amorphous HfO2 with 6.7 OH per 100 Å² of surface, reaction O-[C6H11]* + MoCl5 → O-MoCl4* + [C6H11]Cl at a full inhibitor layer of 3-hexyne (bound by hexyne + H* → C6H11*; 2.5 per nm²), 1.19 nm² supercell, gas pressure 10 Pa by transition-state theory on rev-vdW-DF2//r²SCAN+rVV10 (remark: not checked against measurements; an unconfirmed saddle; one patch of a glass that a learned potential made; the adsorbed precursor is ionized, so this holds only at about one per cell; with estimated vibrations) => log10 k_fwd (k_fwd in s⁻¹, adsorbed reactant) at 400 °C 2.3
*CH3CCH3 + *O → *CH3CCH2 + *OH on W(110) by r²SCAN+rVV10//rev-vdW-DF2 (remark: not checked against measurements) => ΔEr (each adsorbed species calculated separately) 0.11 eV
amorphous InGaZnO4 of low density (5.24 g/cm³), Ga atom (bonded to 4 O; 3.64 Å from the defect) at an O vacancy (charge +2; the missing O was bonded to 2 Ga and 1 Zn; nearest metals Zn at 1.7 Å, Ga at 2.6 Å, Ga at 2.8 Å, Ga at 3.6 Å and Ga at 3.7 Å) by HSE06 on r²SCAN geometries (remark: such values missed their lab check; a learned potential made the glass; includes a lasting rearrangement of the glass) => ⁷¹Ga quadrupole coupling constant (C_Q) -18.8 MHz
clean Cu(111), reaction Hf(NEtMe)4 → Hf(NEtMe)3* + NEtMe* (Hf(NEtMe)4 = tetrakis(ethylmethylamido)hafnium) at a full inhibitor layer of butylphosphonic acid (bound by BuPO3H2 → PC4H10O3* + ½ H2; 5.4 per nm²), less one molecule per cell,, 1.48 nm² periodic slab model by rev-vdW-DF2//r²SCAN+rVV10 (remark: not checked against measurements; a surface atom is drawn up, over an unknown barrier; from a constrained structure, not a true saddle; the inhibitors move aside, over an unknown barrier; the reference layer relaxed to a lower form) => energy of the transition state with respect to the separated reactants 3.12 eV, activation energy from the adsorbed state 3.67 eV, ETS(inhibited) − ETS(uninhibited), each at its best site 3.99 eV